Simulation summary

MgZnO2 (space group Cm), (001) plane strained biaxially by +3%, remaining dimensions unchanged by rigid-ion Morse (force field) -> strain-induced change in total energy 17.99 meV atom⁻¹, average of the two in-plane principal stresses (tension taken as positive) 7.574 GPa
trimolybdenum phosphide (space group I-42m), -2.25% [001] uniaxial strain by PET-OMat-S (machine-learned potential) -> strain-induced change in total energy 6.023 meV atom⁻¹, axial stress under uniaxial loading (tensile positive) -6.084 GPa